wurtzite GaN (P63mc), interstitial Ni, charge +2, spin 1, about C3v symmetry, nucleus: Ga with 4 N at 1.84 to 2.06 Å and 1 Ni at 2.29 Å, 2.29 Å from the atom with the most spin, mean of 3 alike | r2SCAN on HSE06 geometries (remark: the isotropic part lacks core polarization; in a test radical the isotropic part was over 25% off the all-electron value) | A_iso(⁶⁹Ga) -17.1 MHz | ⁶⁹Ga anisotropic hyperfine parameter b (A∥ = a + 2b) 0.63 MHz
monoclinic gallium sesquioxide, zinc substitutional on gallium, charge 0, spin 1/2, on the Ga site with 4 O at a mean 1.84 Å, about Cs symmetry, nucleus: Ga with 6 O at 1.92 to 2.08 Å, 2.05 Å from the atom with the most spin, mean of 2 alike | HSE06 (remark: the isotropic part lacks core polarization) | A_iso(⁶⁹Ga) -51.3 MHz | ⁶⁹Ga anisotropic hyperfine parameter b (A∥ = a + 2b) -0.62 MHz
monoclinic indium gallium zinc oxide (P2/m), antisite zinc on the gallium sublattice neighboring a silicon substitutional on gallium, Ga and Zn ordered in rows, charge +1, spin 1/2, about C1 symmetry, nucleus: Ga with 5 O at 1.85 to 2.14 Å, 1.94 Å from the atom with the most spin | HSE06 (remark: the isotropic part lacks core polarization) | A_iso(⁶⁹Ga) -71.1 MHz | ⁶⁹Ga anisotropic hyperfine parameter b (A∥ = a + 2b) -1.02 MHz
zincblende gallium monoarsenide, vacant gallium site neighboring a nitrogen substitutional on arsenic, charge -2, spin 1/2, about C1 symmetry, nucleus: Ga with 4 As at 2.47 to 2.50 Å, 5.77 Å from the atom with the most spin | HSE06 (remark: the isotropic part lacks core polarization) | A_iso(⁶⁹Ga) 42.4 MHz | ⁶⁹Ga anisotropic hyperfine parameter b (A∥ = a + 2b) 11.2 MHz